Calculations on K at the In position (K_In) in zinc-blende InP [F-43m, cubic] with r2SCAN+rVV10 yield a K–P nearest-neighbour bond length for charge 0 of 2.94 Å, a potassium displacement from the lattice site in the 0 charge state of 1.32 Å, a K–P nearest-neighbour bond length for charge -1 of 2.79 Å, a potassium displacement from the lattice site in the -1 charge state of 1.05 Å, a K–P nearest-neighbour bond length for charge -2 of 2.84 Å and a potassium displacement from the lattice site in the -2 charge state of 1.07 Å.